Compound; Symmetry; System; Theory; Remark; Result
oxygen-vacancy–hydrogen complex near the interface of an amorphous HfO2 film on amorphous Al2O3; -; z = 5.0 Å into amorphous Al2O3, with z = 0 at interface 1; HISS; "one site in one model; not checked against measurements"; "detachment energy of hydrogen as a free atom, with the charge state staying at 0 2.00 eV; E_b(H) at E_F = E_C of a-HfO2 (vs. free H atom, E_b > 0 means bound) 3.25 eV"
reaction SiH3CH3* → CH3* + SiH3* on Si-terminated tetragonal MoSi2(112) precovered with 5.6 I per nm²; -; surface cell area 1.24 nm²; harmonic transition-state theory on r2SCAN+rVV10//rev-vdW-DF2; "the same calculation in rev-vdW-DF2 missed its lab check on clean surfaces' barriers; the surface itself rearranges; the barrier may be far too high, as the path may not begin at the reactant's lowest pose; the layer rearranges into a higher form than its reference, and a lower one may exist; the search may have missed a lower arrangement of the layer"; "log10 k_fwd (s⁻¹) at 200 °C -12.5; log10 k_fwd (s⁻¹) at 300 °C -8.4; log10 k_fwd (s⁻¹) at 400 °C -5.5; log10 k_b (s⁻¹ per site, unit coverages) at 300 °C -4.1"
CH3 on C2H5/Ru(10-15) at a precoverage of 5.9 C2H5/nm²; -; surface cell area 1.35 nm²; rev-vdW-DF2; "this method missed its lab check on clean surfaces; the layer rearranges into a higher form than its reference, and a lower one may exist; the layer has a lower arrangement that the search missed; the search may have missed a lower arrangement of the layer"; "chemisorption or physisorption energy (negative if bound) -1.75 eV; weakening of adsorption relative to the clean surface (positive if weaker) 0.88 eV"
gas-phase dissociative ionization e⁻ + SiMe3(SMe) → SiMe3 + SMe⁺ (rearranged) + 2 e⁻; -; -; CCSD(T)//ωB97X-D3(BJ); not checked against measurements; thermodynamic threshold energy at 0 K 11.75 eV
unmodified nickel (111); -; ordered monolayer of the alcohol C10H5F17O (R-OH → RO* + ½ H2, R = 1H,1H,2H,2H-perfluorodecyl), areal density 3.21 nm⁻², 1-molecule supercell; r2SCAN+rVV10 on rev-vdW-DF2 geometries; not checked against measurements; "monolayer formation energy per molecule from the uncoated substrate and the vapor (negative values favorable) -1.83 eV; work function of the unfunctionalized surface 5.02 eV"
reaction Al(dmap)I* → Al(dmap)* + I* on Al/Cu-terminated η2-CuAl(001) (axes b < c < a); -; dmap: 1-dimethylamino-2-propoxide; harmonic transition-state theory on RPBE//rev-vdW-DF2; "the saddle has no imaginary mode on a rigid slab; a lower minimum than the products' lies just after the saddle"; log10 k_b (s⁻¹ per site, unit coverages) at 300 °C 9.1
MgO; Fm-3m, #225; Sc-Ga pair (ScMg–GaMg), charge +1, spin 1/2, about C2v symmetry, nucleus: Sc with 6 O at 2.09 to 2.12 Å, part of the defect, 3.07 Å from the atom with the most spin; DD-PBE0 on HSE06 geometries; this charge is never the stable one; Voronoi spin population of the atom 0.001 electrons
IrO2; P4_2/mnm, #136; one Ar atom captured by the Ir monovacancy, Ar adjacent to 6 O; DFT (r2SCAN); not checked against measurements; "vacancy trapping energy of interstitial argon neglecting zero-point energy (positive when trapping is favorable) 4.51 eV; interstitial Ar–vacancy binding energy including zero-point energy (positive = attractive) 4.53 eV"
diamond (C); -; substitutional Li (LiC), charge +1, spin 1, about C3v symmetry, nucleus: C with 4 C at 1.54 to 1.57 Å, 4.45 Å from the atom with the most spin, mean of 3 alike; PBEsol on HSE06 geometries; may be spin-contaminated; "¹³C Fermi contact term a -2.41 MHz; axial component b of the carbon-13 hyperfine tensor (A∥ = a + 2b) -0.63 MHz; Voronoi spin population of the atom -0.009 electrons"
H2O2 attack on the Ge-O bond of Ge(OH)3-OH in water, with the O-O bond of H2O2 kept intact; -; plus 3 explicit H2O, etchant conc. 1 M, proceeding associatively; ωB97M-V/SMD//B3LYP-D4; this method missed its lab check; "gas-phase electronic component of the free-energy barrier at 25 °C -82.0 kJ/mol; continuum solvation correction ΔΔG_solv to the free-energy barrier at 25 °C 69.7 kJ/mol; ZPE correction to the activation free energy at 25 °C 10.2 kJ/mol; ΔH_therm contribution to ΔG‡(25 °C) -5.1 kJ/mol"
amorphous indium gallium zinc oxide with an atomic ratio of In:Ga:Zn = 2:3:1; -; Ga atom (bonded to 4 O at 1.84 to 1.88 Å) (the higher in coupling of 2 such), defect-free, melt-quenched sample 7; DFT (r2SCAN); "such values missed their lab check; a learned potential made the glass"; "nuclear quadrupole coupling constant C_Q of ⁷¹Ga -13.4 MHz; EFG asymmetry parameter η 0.67"
amorphous indium gallium oxide with an atomic In:Ga ratio of 1:2; -; "Ga atom (bonded to 4 O; 3.83 Å from the defect) at an O vacancy (charge +2; the missing O was bonded to 3 Ga; nearest metals Ga at 2.0 Å, Ga at 2.1 Å, Ga at 2.2 Å, In at 3.2 Å and Ga at 3.7 Å)"; LAK on r2SCAN geometries; "such values missed their lab check; a learned potential made the glass; includes a lasting rearrangement of the glass"; nuclear quadrupole coupling constant C_Q of ⁷¹Ga -15.5 MHz
CH3C(CH2)OH* → CH3C(CH)OH* + H* on Al/Ru-terminated RuAl(110); -; -; r2SCAN+rVV10//rev-vdW-DF2; "not checked against measurements; the slab's lower magnetic state isn't used"; ΔE_rxn (species adsorbed separately) -0.55 eV
decomposition of adsorbed Co(CO)2 to adsorbed Co(CO) and adsorbed CO on Al/Co-terminated CoAl(110); -; -; harmonic transition-state theory on rev-vdW-DF2; "this method missed its lab check on barriers; a ligand is bound by another atom than usual"; "log10 k_fwd (s⁻¹) at 200 °C 7.1; log10 k_fwd (s⁻¹) at 300 °C 8.1; log10 k_fwd (s⁻¹) at 400 °C 8.9"
zinc-blende BP; F-43m; interstitial K; DFT (r2SCAN); a lower state may be missing; "N_unpaired (q = +1) 0.0; N_unpaired (q = 0) 1"
a shorted capacitor of polar (Pca21) HfO2 (111) between Ru(0001) electrodes; -; 6 cation planes thick, hcp Ru strained to fit the film, abrupt single-domain model, polarization counted from cubic fluorite, with 1/2 O removed and 1/2 F added for each outermost cation at its top interface, at the top electrode; PBEsol on r2SCAN+rVV10 geometries; "the same calculation in r2SCAN+rVV10 missed its lab check; includes any change in the interface's bonding"; change in electron barrier height on polarisation reversal (pointing away from the electrode minus towards it) -0.31 eV
monoclinic HfO2; P21/c; N on O's site next to Ti on Hf's site, charge +2, spin 1/2, on the O site with 3 Hf at a mean 2.08 Å, about C1 symmetry, nucleus: Hf with 6 O at 2.04 to 2.23 Å and 1 N at 2.34 Å, 2.34 Å from the atom with the most spin; hybrid DFT (HSE06); -; "Voronoi spin population of the atom -0.004 electrons; integrated d spin density inside the atomic PAW sphere -0.005 electrons"
zircon (ZrSiO4); -; vacancy-vacancy pair (VO–VO), charge -1, spin 1/2, about C2 symmetry, nucleus: Zr with 6 O at 2.23 to 2.32 Å, with the most spin; DD-PBE0 on HSE06 geometries; "hardly checked against measurements for such a metal; this charge is never the stable one; much of the isotropic part may be the PAW potential's error; the isotropic part is numerically unsure by about 3 MHz; the orbital term is left out, and may be large; the isotropic part lacks core polarization"; isotropic ⁹¹Zr HFCC 142 MHz
Mo(Zr) Σ3 (111)/[1-10] symmetric tilt grain boundary, bcc Mo host with Zr at the boundary; -; solute on the Mo site 2.9 Å away from the interface plane, boundary area of 0.69 nm² per solute atom; DFT (r2SCAN); this method missed its lab check; segregation energy relative to a substitutional site in bulk Mo (negative = favorable segregation) 0.12 eV
β-Si3N4(0001) with 6.0 NH2/nm² and 6.0 NH/nm²; -; "band of the symmetric Ru-C stretch of CH bonded to two C and Ru (mixed with the skeletal bend at Ru bonded to five C and N; one mode per cell) at the reacting site after the step N-H* + Ru(EtCp)(dmpd) → N-Ru(EtCp)* + Hdmpd (dmpd = 2,4-dimethylpentadienyl), cell area 1.5 nm²"; DFT-PBEsol; "such values missed their lab check in r2SCAN+rVV10; the product may have lower forms; less sure, as it couples to atoms that were held"; harmonic wavenumber 416 cm^-1
Ca-doped polar orthorhombic Hf0.75Zr0.25O2 (Pca2₁) with Ca on 6.25% of cation sites and charge-compensating vacancies on 3.12% of O sites; -; zero external stress, random alloy modelled by one Hf23Zr7Ca2O62 SQS; DFT (LDA); not checked against measurements; "bulk modulus (Voigt–Reuss–Hill average) 222 GPa; Hill average of the shear modulus, μ_H 102 GPa"
AuAl2; Fm-3m; Sc on Au's site, rich limits set by the pure elements or spontaneous vacancies, ignoring other compounds; PBEsol on r2SCAN geometries; not checked against measurements; "heat of solution of bulk scandium at the Au-rich limit 2.97 eV; heat of solution of bulk scandium at the Al-rich limit 1.61 eV"
single Ga adatom on the bare Ti termination of TiN(111); -; -; rev-vdW-DF2; "the same calculation in r2SCAN+rVV10 missed its lab check on metal adatoms; the program warned about an electronic state"; atomic adsorption energy with respect to the isolated atom (negative means binding) -3.347 eV
amorphous W45Si30N25 (a-W45Si30N25); -; melted and then quenched; DFT-PBEsol; "its elements have begun to separate, so it may depend on the cell's size; a learned potential made the glass"; electronic density of states at the Fermi energy 0.40 states/(eV atom)